Calculated properties

Task: estimate the r²SCAN+rVV10 result for a ferroelectric Pca2_1 Hf₀.₅Zr₀.₅O₂(001) film sandwiched between Mo(110) electrodes under short-circuit conditions (4 cation planes thick, ordered alloy, bcc Mo strained to fit the film, abrupt single-domain model, polarization counted from cubic fluorite, at the interface that the polarization points away from) (remark: not checked against measurements).
Answer: areal density of contacts from the film's Hf to the electrode's Mo 12.6 per nm², shortest length of contacts from the film's Hf to the electrode's Mo 2.92 Å and mean length of contacts from the film's Hf to the electrode's Mo 3.40 Å